{"formula": "Sc3Sn", "sg": "#194", "xc": "DFT (r2SCAN)", "plasma frequency [eV]": 2.61, "rms Fermi velocity [×10⁵ m/s]": 3.56, "resistivity times mean free path [×10⁻¹⁶ Ω m²]": 27.4, "lowest plasma frequency [eV]": 2.46, "highest plasma frequency [eV]": 2.68, "resistivity times mean free path along best axis [×10⁻¹⁶ Ω m²]": 26.6}
{"formula": "KMnVCl6", "sg": "#149", "xc": "r2SCAN+U+rVV10", "electrons per atom (filled shells, Cl 3p)": 5.6, "band centre from the valence band top (filled shells, Cl 3p) [eV]": -2.56}
{"formula": "BaCa2MgSi2O8", "sg": "#147", "xc": "DFT (r2SCAN)", "electron density of states mass [m_e]": 0.43, "effective density of conduction states at 300 K [per cm³]": 7.2e+18, "distance to the next conduction band [eV]": 0.47, "hole mass [m_e]": 6.4, "hole density of states mass [m_e]": 10, "effective density of valence states at 300 K [per cm³]": 8.4e+20}
{"formula": "Ta3Mn2Ru", "sg": "#123", "xc": "DFT (r2SCAN)", "absorption of a small sphere in water (400 to 700 nm) [μm²/μm³]": 7.1, "absorption of a small sphere in water (700 to 1350 nm) [μm²/μm³]": 3.7}